KBiHgBr6 (space group No. 149) was studied in r2SCAN shifted to the HSE06 gap with spin–orbit coupling, where its n∞ equals 2.06, its optical permittivity ε_opt equals 4.23, its index of refraction n for 589 nm light equals 2.17, its optical birefringence (λ → ∞) equals 0.033, its birefringence at 589 nm equals 0.044 and its Abbe coefficient equals 11.

Within DFT (r2SCAN), Y3Pd2Cu4 (space group No. 12) is found to have a Cu–Cu nearest-neighbor distance of 2.37 Å, a distance between the nearest palladium and copper atoms of 2.51 Å, a distance between the nearest yttrium and palladium atoms of 3.00 Å and a distance between the nearest yttrium and copper atoms of 3.01 Å.

Within DFT (r2SCAN), Na2VPN4 (space group No. 82) is found to have an effective mass of holes in the a–b plane of 2.7 m0 and a hole mass parallel to the c-axis of 3.4 m0.

CaZn2Si2O7·H2O (space group No. 41) was studied in DFT (r2SCAN), where its valence-band separation Ev1 − Ev2 equals 0.00 eV.

Co7Pd (space group P-6m2) was studied in DFT (r2SCAN), where its perceptual lightness L* equals 87, its redness (a*) equals -1, its yellowness (b*) equals 1 and its CIELAB chroma C* equals 1.

LaIrSn3 (space group No. 107) was studied in DFT (r2SCAN), where its reflectivity for light of wavelength 450 nm equals 53 %, its reflectivity for light of wavelength 550 nm equals 53 %, its reflectivity for light of wavelength 633 nm equals 54 % and its reflectivity for light of wavelength 650 nm equals 55 %.

Fr3(HSeO4)(SeO4) (space group No. 8) was studied in DFT (r2SCAN), where its average Bader volume of Fr equals 39.9 Å^3, its average Bader volume of H equals 1.3 Å^3, its average Bader volume of Se equals 8.7 Å^3 and its average Bader volume of O equals 18.4 Å^3.

YAu2ZnGa2 (space group No. 164) was studied in DFT (r2SCAN), where its heat of formation equals -0.53 eV atom⁻¹.

RbCH4 (space group No. 62) was studied in r2SCAN+rVV10, where its heat of formation equals -0.19 eV atom⁻¹.

Within DFT (r2SCAN), Tl2AgF8 (space group No. 12) is found to have a calculated Eg (direct) of 1.02 eV and a bandgap calculated with spin–orbit coupling (SOC) of 0.85 eV.

Ca2RhVO6 (space group P21/c) was studied in DFT (r2SCAN), where its average Bader volume of Ca equals 11.0 Å^3, its average Bader volume of Rh equals 11.2 Å^3, its average Bader volume of V equals 6.2 Å^3 and its average Bader volume of O equals 11.6 Å^3.

Within DFT (r2SCAN), ScZr8 (space group No. 139) is found to have a ρλ along the worst axis of 9.70 ×10⁻¹⁶ Ω m².